Compound & System & Method & Remark & Quadrupole coupling C_Q of ¹¹⁵In [MHz] & Field-gradient asymmetry η \\
\hline
a-InGaZnO4 & In atom (neighbours O at 2.07, 2.09, 2.19, 2.20 and 2.21 Å; nearest metal In at 3.23 Å; 2.36 Å from the defect) at an O vacancy (charge +2; the missing O was bonded to 1 In, 2 Ga and 1 Zn; nearest metals Ga at 2.3 Å, In at 2.4 Å, Ga at 2.5 Å, Ga at 2.8 Å and Zn at 2.9 Å) & r²SCAN & such values missed their lab check, which had only other elements; a learned potential made the glass & 296 & 0.22 \\